First-principles data

compound & system & functional & remark & result \\
\hline
V_O in amorphous In-Ga-Zn-O (In:Ga:Zn = 1:1:2 at. ratio) & simulation cell of 162 atoms, sample ID 4 & DD-PBE0 + transition-state theory with r2SCAN prefactors & a learned potential made the glass; not checked against measurements; corrected for the glass's own relaxation & activation energy of the defect's diffusivity (charge +2, 100 to 400 °C) 0.98 eV; log10 of the diffusivity's Arrhenius prefactor in cm²/s (charge +2, 100 to 400 °C) -2.6 \\
interstitial hydrogen in amorphous InGaZnO$_{4}$ quenched at 3 K/ps & simulation cell of 168 atoms, sample ID 3 & DD-PBE0 + transition-state theory with r2SCAN prefactors & a learned potential made the glass; the activation energy is too high, to judge by measurements & activation energy of the defect's diffusivity (charge +1, 100 to 400 °C) 1.08 eV; log10 of the diffusivity's Arrhenius prefactor in cm²/s (charge +1, 100 to 400 °C) -2.0 \\
hydrogen interstitial (H_i) in a-In-Ga-Zn-O with In:Ga:Zn = 5:1:3 & simulation cell of 168 atoms, sample ID 2 & HSE06 (relaxed in HSE06) + transition-state theory with r2SCAN prefactors & a learned potential made the glass; the activation energy is too high, to judge by measurements & activation energy of the defect's diffusivity (charge +1, 100 to 400 °C) 1.63 eV; log10 of the diffusivity's Arrhenius prefactor in cm²/s (charge +1, 100 to 400 °C) -0.2 \\
V_O in amorphous In-Ga-Zn-O (In:Ga:Zn = 3:1:2 at. ratio) & simulation cell of 168 atoms, sample ID 6 & HISS + transition-state theory with r2SCAN prefactors & a learned potential made the glass; not checked against measurements; the highest saddle's energy is only estimated; corrected for the glass's own relaxation; a lower path may be missing & activation energy of the defect's diffusivity (charge +2, 100 to 400 °C) 1.57 eV; log10 of the diffusivity's Arrhenius prefactor in cm²/s (charge +2, 100 to 400 °C) -1.5 \\